r²SCAN gives InTi3N5 (P4/nmm) a magnetization M of 0.0 Bohr magnetons per atom.